crystal, symmetry, system, functional, remark, result
zinc-blende GaAs, F-43m, "C on As's site next to a vacancy of As, net spin 1 μB at charge +1 and 0 μB at charge 0", DD-r2SCAN, one charge is never the lowest (negative U); such values missed their lab check, "relaxation energy (charge 0, from the geometry of charge +1) 0.66 eV"
NH2-functionalized reconstructed α-cristobalite SiO2(101) after adsorbing 0.6 HF per square nanometre, -, 1.63 nm² cell, r2SCAN+rVV10, "the surface is metastable, as it has a lower form", mean Bader charge (added F bonded to 1 Si) -0.88 e; mean F-Si bond length (added F bonded to 1 Si) 1.587 Å
monoclinic HfO2, P21/c, "Ir on Hf's site, charge -2, spin 1/2, about C1 symmetry, nucleus: Ir with 4 O at 1.93 to 2.08 Å and 1 Hf at 2.85 Å, part of the defect and with the most spin", DD-PBE0 on HSE06 geometries, "transition-metal guests' couplings missed their lab check; this charge is never the stable one; much of the isotropic part may be the PAW potential's error; the PAW potential made test molecules' isotropic parts too large; the orbital term is left out, and may be large; the isotropic part lacks core polarization", isotropic ¹⁹³Ir hyperfine coupling a -45.6 MHz
solid Hg(SiMe3)2, -, "molecular crystal, space group Ccce, 4 formula units per primitive cell", rev-vdW-DF2, -, density 1.988 g/cm³; shortest lattice constant 8.937 Å; middle lattice constant 14.690 Å; longest lattice constant 17.662 Å
surface dissociation step HfH(NH2)* + * → Hf(NH2)* + H* on Hf/N-terminated HfN(100), -, -, harmonic transition-state theory on rev-vdW-DF2, this method missed its lab check on barriers, "log10 of the forward rate constant in s⁻¹ (200 °C) -0.2; log10 of the forward rate constant in s⁻¹ (300 °C) 2.2; log10 of the forward rate constant in s⁻¹ (400 °C) 3.8; log10 of the backward rate constant in s⁻¹ (300 °C, per site at unit coverages) 10.4"
rock salt Zn0.67Mg0.33O with La on 4.17% of the cation sites and compensating vacancies on 2.08% of the cation sites, -, "stress-free, one quasi-random Zn29Mg16La2O48 cell", r2SCAN meta-GGA, the same calculation in r2SCAN+rVV10 missed its lab check, energy relative to the wurtzite phase 81.7 meV per formula unit
reaction Mo(CH2CHCH2)Cp(CO)2* + H* → MoCp(CO)2* + CH3CHCH2* on Mo(321) precovered with 10.8 H per nm², -, 1.67 nm² cell, r2SCAN+rVV10//rev-vdW-DF2, "the same calculation in rev-vdW-DF2 missed its lab check on clean surfaces' barriers; the clean surface's value is doubtful; the barrier may be too low, as DFT didn't follow the whole path; the clean surface was searched harder than the layer; the clean surface's cell may differ in width; it binds differently on the clean surface", "energy of the transition state less that on the clean surface, both relative to the gas 2.67 eV"
"GaN(10-10) with all top-layer Ga and N atoms singly terminated by NH2 and H, respectively", -, "etch step *Ga + *NH2 + HCl(g) → *Ga-Cl + NH3(g) (HCl turning NH2 into NH3; once the site has reacted with 1 HCl), 0.99 nm² cell", RPBE//r2SCAN+rVV10, not checked against measurements; includes the relief of any strain from the step before; other bonds change too, reaction energy (from the separated reactants to the separated products) -0.59 eV
amorphous Ga-Zn-O with Ga:Zn = 1:5, -, metal atom (of those within 4 Å) whose 1s level changes most at an O vacancy (charge +2), LAK ΔSCF on r2SCAN geometries, "not checked against measurements; a learned potential made the glass; without the cell's charged background, about 0.2 eV higher per unit of positive charge; some sites include a lasting rearrangement of the glass", "core-level Zn 2p binding-energy shift (relative to its element's mean in the defect-free film, mean over the 18 sites where it's bonded to 3 O) 0.98 eV; core-level Zn 2p binding-energy shift (relative to its element's mean in the defect-free film, mean over the 5 sites where it's bonded to 4 O) 0.39 eV"
ZrSiO4, I4_1/amd, "phosphorus in an interstitial position (P_i), with the pure elements as reservoirs", HSE06 hybrid DFT, a lower state may be missing; the guest may have taken a host atom's site; an unsure finite-size correction; not checked against measurements, formation energy with Fermi level at valence band top (charge +5) -10.42 eV
bare Ir(111), -, "band of the rock of CH3 bonded to N (the highest in wavenumber of 3 such; one mode per cell) at the reacting site before the step NMe2* + H* → HNMe2 (earlier: HNMe2 dissociates at a bond to H), 1.0 nm² cell", r2SCAN+rVV10, such values missed their lab check in r2SCAN+rVV10, harmonic wavenumber 1194 cm-1; harmonic wavenumber with D in place of H 1049 cm-1
amorphous phase of In-Ga-Zn-O with 2:1:2 cation stoichiometry, -, "Zn atom (with a share of the trapped electrons; neighbours O at 1.91 and 1.97 Å; nearest metal Ga at 2.49 Å; 1.5 Å from the defect) at an O vacancy (charge 0; the missing O was bonded to 2 In, 1 Ga and 1 Zn; nearest metals Zn at 1.5 Å, Ga at 1.6 Å, In at 2.7 Å, In at 2.7 Å and Zn at 3.2 Å)", r2SCAN ΔSCF, not checked against measurements; a learned potential made the glass, core-level Zn 2p binding-energy shift (relative to its element's mean in the defect-free film) 0.21 eV
h-BN, P6_3/mmc, "carbon dopant on a boron site neighboring a magnesium dopant on a boron site (CB–MgB), at the measured lattice, charge -1, spin 1/2, about C1 symmetry, nucleus: B with 3 N at 1.38 to 1.51 Å, 2.59 Å from the atom with the most spin", DD-PBE0 on HSE06 geometries, this charge is never the stable one, isotropic ¹¹B hyperfine coupling a 2.99 MHz; axial ¹¹B hyperfine coupling b (A∥ = a + 2b) 1.94 MHz; quadrupole coupling eQVzz/h of ¹¹B 3.38 MHz; net spin on the atom (in its Voronoi cell) 0.035 electrons
m-ZrO2, -, "scandium dopant on a zirconium site neighboring a titanium dopant on a zirconium site (ScZr–TiZr), charge 0, spin 1/2, about C1 symmetry, nucleus: O with 2 Zr at 2.18 to 2.26 Å and 1 Sc at 2.19 Å, with the most spin", PBEsol on HSE06 geometries, "a lower, rearranged state exists", isotropic ¹⁷O hyperfine coupling a -20.1 MHz; axial ¹⁷O hyperfine coupling b (A∥ = a + 2b) -77.1 MHz; quadrupole coupling eQVzz/h of ¹⁷O -8.33 MHz; net spin on the atom (in its Voronoi cell) 0.529 electrons
reaction Pt(MeCp)(CH3)3(g) + 18 N2O(g) → Pt(s) + 9 CO2(g) + 8 H2(g) + 18 N2(g), -, -, ωB97M-V with measured sublimation enthalpies, this method missed its lab check, reaction enthalpy at 298 K -54.67 eV
reaction Ru(PhEt)(chd)* → Ru(cyclo[CH2CHCHCHCHCH])(PhEt)* + H* on Ru(0001) precovered with 7.5 CO per nm², -, "1.59 nm² cell, PhEt: ethylbenzene, chd: 1,3-cyclohexadiene", r2SCAN+rVV10//rev-vdW-DF2, the same calculation in rev-vdW-DF2 missed its lab check on clean surfaces' barriers, "activation barrier from the adsorbed reactant 0.79 eV; energy of the transition state less that on the clean surface, both relative to the gas -0.51 eV"
Ni2Al3, P-3m1, "calcium dopant on an aluminum site (CaAl), the lowest of the inequivalent sites, rich limits set by the pure elements or spontaneous vacancies, ignoring other compounds", optB86b-vdW on r2SCAN geometries, not checked against measurements, "solution energy (Ni-rich, Ca from bulk Ca) 1.20 eV; solution energy (Al-rich, Ca from bulk Ca) 2.23 eV"
aqueous cleavage of the Si-P bond of SiH2(OH)-PH2 (a cluster model of phosphorus-doped silicon) by HF with H3O⁺, -, "3 further explicit waters, etchant at 1 mol/L, its parts already together, associative path", ωB97M-V/SMD//B3LYP-D4, this method missed its lab check, "Gibbs energy of the fourth transition state relative to the separated reactants (Si-P breaks, Si-O breaks and H transfer, 25 °C) -10.0 kJ/mol; Gibbs energy of the product complex relative to the separated reactants (25 °C) -73.5 kJ/mol"
amorphous phase of In-Ga-Zn-O with 3:1:2 cation stoichiometry, -, "In atom (bonded to 6 O; 3.20 Å from the defect) at an O vacancy holding one H (charge -1; as H on metal; the missing O was bonded to 1 In, 1 Ga and 2 Zn; nearest metals Ga at 2.0 Å, Zn at 2.1 Å, Zn at 2.1 Å, In at 2.5 Å and Ga at 3.3 Å)", HSE06 on r2SCAN geometries, "such values missed their lab check, which had only other elements; a learned potential made the glass; it may ionize in a larger cell; metals trap two of the electrons, and in HSE06 such forms are almost never as stable as charge +1", quadrupole coupling C_Q of ¹¹⁵In 302 MHz
Cl at the Σ11 (113)[1-10] symmetric tilt grain boundary of fcc Ag, -, one solute atom per 0.70 nm², r2SCAN meta-GGA, only its sign was checked against measurements, Rice-Wang change in the work of separation per solute atom (negative if embrittling) (solute left where the cleavage finds it) -1.65 eV; change in the work of separation per area (solute left where the cleavage finds it) -0.38 J/m²
diamond cubic Si, Fd-3m, "Al on Si's site next to interstitial Cr, net spin 4 μB at charge +1 and 5 μB at charge 0", r2SCAN + one-dimensional multiphonon theory with HSE06 coupling, "from an extrapolated curve; such values missed their lab check badly, and real capture can be far faster", direct multiphonon capture cross-section at 300 K (hole capture at charge 0) 1.8e-15 cm²
4H-SiC, -, "germanium dopant on a silicon site neighboring a vacancy on the carbon sublattice (GeSi–VC), on the hexagonal site of Si and the quasi-cubic site of C, net spin 1 μB at charge +1 and 0 μB at charge 0", r2SCAN meta-GGA, "from an extrapolated curve; such barriers missed their lab check, and real ones can be far lower", classical capture barrier from the configuration-coordinate curves (electron capture at charge +1) 0.24 eV; classical capture barrier from the configuration-coordinate curves (hole capture at charge 0) 0.30 eV
NiAl3, Pnma, "cementite-type structure, axes c < a < b, in shear on (010) along [100], other stresses relaxed", r2SCAN meta-GGA, -, true shear stress (at 21% shear strain) 11.8 GPa; true shear stress (at 22.8% shear strain) 11.7 GPa; true shear stress (at 24.5% shear strain) 11.0 GPa
SiIN(C(CH3)(NCH3))(CH3)* → SiN(C(CH3)(NCH3))(CH3)* + I* on the Co/Si-terminated CoSi2(110) surface, -, -, rev-vdW-DF2, "this method missed its lab check; the barrier may be too low, as DFT didn't follow the whole path", activation barrier from the adsorbed reactant 0.30 eV